First-principles data

| formula | symmetry | case | method | remark | result |
|---|---|---|---|---|---|
| diamond cubic Si | Fd-3m, no. 227 | Pt_Si-O_i, charge +1, spin 1/2, about Cs symmetry, nucleus: Si with 4 Si at 2.35 to 2.37 Å, 6.03 Å from the atom with the most spin, mean of 2 alike | r2SCAN on HSE06 geometries | probably depends on the cell's size | net spin on the atom (in its Voronoi cell) 0.019 electrons |
| wurtzite AlN | P63mc, no. 186 | Be_Al-V_Al, net spin moment: 0 μB for charge 0, 1 μB for charge -1 | HISS + one-dimensional multiphonon theory with HSE06 coupling | the spin is unsure; may be a broken-symmetry spin state; other routes probably dominate; such values missed their lab check badly, and real capture can be far faster | direct multiphonon capture cross-section at 300 K (hole capture at charge -1) 4.8e-17 cm² |
| B atom adsorbed on the Co(0001) surface | - | - | rev-vdW-DF2 | this method missed its lab check | formation energy (against BH3(g) and H2(g)) -0.46 eV |
| low-density amorphous structure of InGaZnO4 at 5.53 grams per cubic centimetre | - | Ga atom (bonded to 4 O; 3.93 Å from the defect) at an O vacancy (charge +2; the missing O was bonded to 1 In, 1 Ga and 1 Zn; nearest metals Zn at 2.4 Å, In at 2.5 Å, Ga at 2.7 Å, Zn at 3.0 Å and In at 3.2 Å) | LAK on r2SCAN geometries | such values missed their lab check; a learned potential made the glass | quadrupole coupling C_Q of ⁷¹Ga 18.0 MHz |
| thermal Mo ALD on Mo(111) with Mo((CH3)3CN)2(N(CH3)2)2 as the precursor and then NH3 as the co-reactant | - | doses: 10 Pa for 2 s then 100 Pa for 10 s, with 5 s purges | a mean-field microkinetic model on RPBE//rev-vdW-DF2 (worse than guessing on published processes) | this model missed its lab check; the model has no sink for the precursor's carbon, so any that stays limits growth; saturation is unsure, as dense layers rebuild the surface; no growth of Mo; that may be false, as this functional puts deposition too far uphill | net Mo growth per cycle (200 °C) 0.00 atoms/nm²; net Mo growth per cycle (300 °C) 0.00 atoms/nm²; net Mo growth per cycle (400 °C) 0.00 atoms/nm² |
| SiO2/Si(001) (model 2) | - | O atom (bonded to 2 Si at 1.61 to 1.62 Å with an angle of 136°; 2.1 Å from the defect's centre; 0.3 Å into the Si from the interface) at a regular Si-Si bond with added Cl (charge +1; 1.5 Å into the Si from the interface) in a stack | HSE06 ΔSCF | atoms' shifts narrowly missed their lab check; one small model of the interface; the named bond stays whole, and another breaks; includes this model's interface dipole | core-level O 1s binding-energy shift (relative to the mean line inside the amorphous SiO2 without the defect) -0.20 eV |
| gaseous CF2ICF2I | - | name: tetrafluoro-1,2-diiodoethane | ωB97M-V//ωB97X-D3(BJ) | - | I 5p share of the orbital emptied by vertical ionization 98 %; root-mean-square radius of the orbital emptied by vertical ionization 2.0 Å |
| vitreous SiO2 | - | reaction Si-O + HBr → Si-Br + H-O of one molecule with one Si-O bond, attack on Si bonded to 4 O, cleaving one typical 1.6 Å bond to O that bridges 2 Si at 165° | r2SCAN+rVV10 | this method missed its lab check on reaction energies; a learned potential made the glass; the attacked bond doesn't fully break | free energy of reaction (each gas at 1 bar, 25 °C) 1.82 eV; free energy of reaction (each gas at 1 bar, 400 °C) 2.41 eV; free energy of reaction (each gas at 1 bar, 900 °C) 3.17 eV |
| gas-phase oxidative addition Ru(PhEt) + Si2H6 → Ru(PhEt)(SiH3)2 | - | PhEt: ethylbenzene | ωB97X-D3(BJ) (ωB97X-V for some structures) | a species has a lower, rearranged form; the bond is only partly broken in the product; a species is a high-lying triplet, not what would really form | reaction entropy at 298 K and 1 bar -163.8 J/(mol K); zero-point contribution to the reaction enthalpy 9.0 kJ/mol |
| amorphous In-Ga-Zn-O (In:Ga:Zn = 1:4:1) | - | metal atom (of those within 4 Å) whose 1s level changes most at interstitial H (charge +1) | r2SCAN ΔSCF | not checked against measurements; a learned potential made the glass; some sites include a lasting rearrangement of the glass | scatter (1σ) of the core-level Ga 2p binding-energy shift (over 7 sites where that is Ga) 0.19 eV |
| α-Al2O3 | R-3c, no. 167 | Y_Al, neutral defects, 1 × 10²⁰ cm⁻³, directionally averaged | HSE06 (partly with r2SCAN force constants) + T-matrix and Boltzmann transport | the same calculation in r2SCAN missed its lab check | lattice thermal conductivity at 200 K 43.2 W/(m K); lattice thermal conductivity at 400 K 20.2 W/(m K); lattice thermal conductivity at 600 K 13.9 W/(m K) |
| reaction Ru(EtCp)2(g) + 14 (CH3)2NNH2(g) → Ru(s) + 14 CH3NCH2(g) + 14 HCN(g) + 23 H2(g) | - | - | optB88-vdW//rev-vdW-DF2 | this method missed its lab check, putting depositions too far uphill | electronic reaction energy 24.64 eV; reaction free energy with each gas at 1 bar (200 °C) -7.27 eV; reaction free energy with each gas at 1 bar (300 °C) -12.51 eV; reaction free energy with each gas at 1 bar (400 °C) -17.82 eV |
| amorphous In-Ga-Zn oxide (In:Ga:Zn = 2:1:1) | - | In atom (bonded to 5 O and 1 H; to 5 O without the defect; 1.95 Å from the defect) at an O vacancy holding one H (charge -1; as H on metal; the missing O was bonded to 1 In and 2 Ga; nearest metals Ga at 1.9 Å, In at 2.0 Å, Ga at 2.7 Å, Zn at 3.1 Å and Zn at 3.3 Å) | r2SCAN | such values missed their lab check, which had only other elements; a learned potential made the glass; it may ionize in a larger cell; metals trap two of the electrons, and in HSE06 such forms are almost never as stable as charge +1 | quadrupole coupling C_Q of ¹¹⁵In 154 MHz; field-gradient asymmetry η 0.61 |
| Ti + Mo system (two neutral atoms in free space) | - | lowest-energy electronic solution found, head-on encounter, energy as ECM | scalar-relativistic ωB97M-V | not checked against measurements | distance of closest approach (at 1 eV) 1.619 Å; distance of closest approach (at 3 eV) 1.534 Å; distance of closest approach (at 10 eV) 1.394 Å; distance of closest approach (at 30 eV) 1.225 Å; distance of closest approach (at 100 eV) 1.004 Å; distance of closest approach (at 300 eV) 0.800 Å |
| loss of hydrogen to the surface, cyclo[CH2CH2CH2CH2CH2]* → cyclo[CH2CH2CH2CH2CH]* + H*, on Si-terminated C54-TiSi2(111) | - | - | rev-vdW-DF2 | - | C-H distance in the transition state (breaking bond) 1.80 Å; magnitude of the transition state's imaginary frequency (rigid slab) 214 cm-1; net Bader charge on the adsorbate in the transition state -0.66 e; zero-point correction to the forward barrier -0.15 eV |
| (111) slab in vacuum with 3 cation layers cleaved from bulk cubic ZrO2 (space group P-43m) | - | clean surface, symmetry-constrained | r2SCAN+rVV10 | not checked against measurements | energy of the crystal that it was cut from relative to the bulk monoclinic (P21/c) phase 88.4 meV per cation |
| metathesis reaction AlH(CH3)2 + Zn(C2H5)2 → AlH(C2H5)(CH3) + Zn(C2H5)(CH3) in the gas phase | - | - | transition-state theory with Eckart tunneling on PBE0-D3(BJ)//ωB97X-D3(BJ) | not checked against measurements; part of the path wasn't followed, so the barrier may be higher; overstated, as the saddle lies below the reactants; another path may be far faster | log10 of the rate constant in cm³ molecule⁻¹ s⁻¹ (100 °C, high-pressure limit) -9.8; log10 of the rate constant in cm³ molecule⁻¹ s⁻¹ (200 °C, high-pressure limit) -10.7; log10 of the rate constant in cm³ molecule⁻¹ s⁻¹ (300 °C, high-pressure limit) -11.5; log10 of the rate constant in cm³ molecule⁻¹ s⁻¹ (400 °C, high-pressure limit) -12.0 |
| interstitial B at the coincidence interface of tetragonal MoSi2(110) with Ta-terminated WC-type TaN(0001) | - | most stable site, one solute atom per 0.71 nm², matched at 4:9 surface cells, rotated by 0.1°, TaN strained by 2.8% and 2.5% | r2SCAN | an idealized interface, with no sites tried inside the TaN | shortest B-Si distance from the solute 1.91 Å; shortest B-Ta distance from the solute 2.19 Å; shortest B-Mo distance from the solute 2.39 Å; Bader charge of the B solute -2.16 e; Voronoi volume of the B solute 9.9 Å³ |
| gas-phase dissociation ReO3(OMe)⁻ → ReO3⁻ + OCH3 | - | - | ωB97M-V//ωB97X-D3(BJ) | not checked against measurements | dissociation energy at 0 K 2.01 eV |
| NiNbB2 | Pnma, no. 62 | r2SCAN cell and atomic positions, with c > a > b | HSE06 + Boltzmann transport with a constant mean free path | the same calculation in r2SCAN missed its lab check; so anisotropic that a polycrystal's value can lie far from the mean | apparent carrier density from the size of the mean Hall coefficient at 295 K 2.77 ×10²² cm⁻³; Hall mobility at 295 K per nm of mean free path 0.966 cm²/(V s) |
| originally adsorbate-free β-Si3N4(10-10) following uptake of 13.6 Cl atoms nm⁻² | - | simulation cell with a 1.32 nm² cross-section parallel to the surface | r2SCAN+rVV10 | a rebuilt layer, which a real surface needn't reach | number of broken back bonds in the cell 18 |
| clean Cu(111) | - | etch step XeF2(g) → F (on 3 Cu) + XeF (on 2 Cu) (XeF2 breaking its Xe-F bond), simulation cell with a 0.88 nm² cross-section parallel to the surface | rev-vdW-DF2//r2SCAN+rVV10 | not checked against measurements | reaction energy (from the separated reactants to the product) -1.75 eV |
| (100) facet of HfF4 | - | reaction Hf* + 4 F* + Ga(NMe2)3(g) → Hf vacancy + HfF3(NMe2)(g) + GaF(NMe2)2(g) at a top Hf atom (originally bonded to 6 F), simulation cell with a 1.52 nm² cross-section parallel to the surface | ωB97M-V//r2SCAN+rVV10 | r2SCAN+rVV10 missed its lab check on which materials etch | overall reaction energy per atom removed 4.08 eV |
| isolated Rh adatom on Ir(110) | - | - | transition-state theory on PBEsol | the same calculation in r2SCAN+rVV10 missed its lab check on barriers; the prefactor is assumed, and may be tenfold off | rate per path of exchange with a surface atom (25 °C) 8.9e-11 s⁻¹; rate per path of exchange with a surface atom (100 °C) 2.5e-06 s⁻¹; rate per path of exchange with a surface atom (250 °C) 0.30 s⁻¹; rate per path of exchange with a surface atom (400 °C) 190 s⁻¹ |
| 4H-SiC | - | Pb_C, 4H, C(h) site, neutral defects at 1×10²⁰ cm⁻³, directionally averaged | r2SCAN + T-matrix and Boltzmann transport | this method missed its lab check | lattice thermal conductivity at 300 K (free paths limited by boundaries to 20 nm) 24.0 W/(m K); lattice thermal conductivity at 300 K (free paths limited by boundaries to 100 nm) 49.7 W/(m K); lattice thermal conductivity at 300 K (free paths limited by boundaries to 1000 nm) 76.4 W/(m K) |
| bare Cu(111) versus amorphous HfO2 with 6.7 OH per nm² | - | initial uptake of MoO2Cl2 after the inhibitor pyridine (100 Pa; a full layer wherever it stays), precursor at 10 Pa | transition-state theory on optB88-vdW//r2SCAN+rVV10 (no better than guessing on published processes) | r2SCAN+rVV10 missed its lab check on sticking probabilities; first steps on ideal surfaces, not a film's selectivity; one patch of a glass that a learned potential made; the limits are for a further step that takes 1 s or no time; this approach missed its lab check on selectivity | lower limit of log10 of the uptake rate on Cu(111) over that on HfO2 (250 °C) -5.7; lower limit of log10 of the uptake rate on Cu(111) over that on HfO2 (400 °C) -8.2; lower limit of log10 of the uptake rate on Cu(111) over that on HfO2 (550 °C) -9.6; upper limit of log10 of the uptake rate on Cu(111) over that on HfO2 (250 °C) 0.0; upper limit of log10 of the uptake rate on Cu(111) over that on HfO2 (400 °C) -0.1; upper limit of log10 of the uptake rate on Cu(111) over that on HfO2 (550 °C) -0.3 |
| clean W(100) | - | one impact of a neutral 15 eV He atom, normal impact, in-plane distance from the aim point 1.18 Å for outermost-layer W and 1.37 Å for W at depth 1.5 Å, sample at 0 K, depths referenced to the topmost host atom, negative outward | r2SCAN molecular dynamics | one trajectory, not a mean | gain in potential energy (at 16.3 fs) 5.42 eV; gain in potential energy (at 19.5 fs) 7.52 eV; gain in potential energy (at 29 fs) 10.98 eV; gain in potential energy (at 53.7 fs) 11.72 eV; gain in potential energy (at 118.7 fs) 11.62 eV; gain in potential energy (at 177.1 fs) 9.76 eV |
| gaseous RhCp(C2Me2)(CO) | - | name: (2-butyne)(carbonyl)(cyclopentadienyl)rhodium | ωB97M-V//ωB97X-D3(BJ) | - | C 2p share of the orbital emptied by vertical ionization 64 %; Rh 4d share of the orbital emptied by vertical ionization 26 %; O 2p share of the orbital emptied by vertical ionization 6 %; root-mean-square radius of the orbital emptied by vertical ionization 2.2 Å |
| a-MoO3 with 4.1 OH/nm² (Mo native oxide model) | - | (dimethylamino)trimethylsilane adsorbed, cell footprint 1.46 nm² | transition-state theory on HSE06-D3(BJ)//r2SCAN+rVV10 | not checked against measurements; a lower, reacted state exists; an electron probably moves on adsorption; one patch of a glass that a learned potential made; the adsorbed molecule is an ion | Arrhenius activation energy of molecular desorption (250 °C) 0.58 eV; log10 of the rate constant of molecular desorption in s⁻¹ (150 °C) 10.6; log10 of the rate constant of molecular desorption in s⁻¹ (250 °C) 12.0; log10 of the rate constant of molecular desorption in s⁻¹ (350 °C) 12.9 |
| TaCl5 + (CH3)2NNH2 → Ta(CH3N(CH3)NH)Cl4 + HCl (protonolysis, gas phase) | - | - | r2SCAN-D4//ωB97X-D3(BJ) | the same calculation in ωB97M-V missed its lab check on activation energies | activation enthalpy at 298 K (from separated reactants, singlet path) -14.5 kJ/mol |
| formation of MoO2Cl* and N* from MoO2NCl* on the Mo/N-terminated β-Mo2N(001) slab | - | - | harmonic transition-state theory on RPBE//rev-vdW-DF2 | - | log10 of the forward rate constant in s⁻¹ (200 °C) 5.1; log10 of the forward rate constant in s⁻¹ (300 °C) 6.5; log10 of the forward rate constant in s⁻¹ (400 °C) 7.5; log10 of the backward rate constant in s⁻¹ (300 °C, per site at unit coverages) 3.7 |
| monoclinic HfO2 | P21/c, no. 14 | Al_Hf, direction-averaged, defect charge -1, carrier-phonon scattering not included | HSE06 (partly with r2SCAN force constants) + T-matrix and Boltzmann transport | the same calculation in r2SCAN missed its lab check on dopants that give free carriers; the defect's scattering is probably a little low; the host's anharmonic force constants fit less well than usual | lattice thermal conductivity at 300 K (1e17 defects/cm³) 13.1 W/(m K); lattice thermal conductivity at 300 K (1e18 defects/cm³) 13.0 W/(m K); lattice thermal conductivity at 300 K (1e19 defects/cm³) 12.8 W/(m K); lattice thermal conductivity at 300 K (1e20 defects/cm³) 11.1 W/(m K); lattice thermal conductivity at 300 K (1e21 defects/cm³) 6.32 W/(m K) |